Calculated properties

A Ga atom (bonded to 4 O; 3.75 Å from the defect) at an O vacancy holding one H (charge +1; as H on metal; the missing O was bonded to 2 In and 1 Ga; nearest metals Ga at 1.8 Å, In at 2.3 Å, In at 2.4 Å, Ga at 3.3 Å and Zn at 3.4 Å) in underdense amorphous InGaZnO4 of density 4.75 g/cm³ was studied in DFT-r2SCAN (remark: not checked against measurements; a learned potential made the glass; without the cell's charged background, about 0.2 eV higher per unit of positive charge; with the core hole its sign may differ), where its initial-state Ga 1s binding-energy shift (relative to its element's mean in the defect-free film) equals 0.58 eV and its initial-state Ga 1s binding-energy shift (relative to the same atom without the defect) equals -0.01 eV.